| Formula | Symmetry | Theory | Result |
|---|---|---|---|
| Rb2Mn2InCl7 | No. 139 | r2SCAN+U+rVV10 | effective mass of holes in the a–b plane 1.6 m_e; hole mass parallel to the c-axis 17 m_e |
| C4H7N9 | No. 14 | r2SCAN+rVV10 | hole effective mass along [010] 14 m_e |
| SrSnO3 | No. 74 | r2SCAN | electron band mass 0.34 m_e |
| Sr6Au(CN2)2N3 | No. 18 | r2SCAN | ⟨V_Bader⟩(Sr) 18.4 Å³; ⟨V_Bader⟩(Au) 29.2 Å³; ⟨V_Bader⟩(C) 6.3 Å³; ⟨V_Bader⟩(N) 18.8 Å³ |
| Ag7CoF12 | No. 2 | r2SCAN+U | elastic modulus c44 15.8 GPa; elastic modulus c55 7.4 GPa; elastic modulus c66 13.8 GPa; elastic modulus c14 -1.2 GPa; elastic modulus c15 -3.2 GPa; elastic modulus c16 3.8 GPa |
| CaCuScTeSe2 | No. 63 | r2SCAN | mean atomic volume 23.9 Å³/atom |
| Al2Sn2S5 | No. 33 | r2SCAN | density-of-states mass of conduction electrons 2.2 m_e; effective density of states for electrons at room temperature 8e+19 cm⁻³; energy separation to the next conduction band 0.00 eV; effective mass (holes) 0.75 m_e; hole density-of-states effective mass 1.6 m_e; effective DOS Nv (T = 300 K) 4.9e+19 cm⁻³ |
| V2Fe3Ge | No. 194 | HSE06 | calculated Eg 0.00 eV |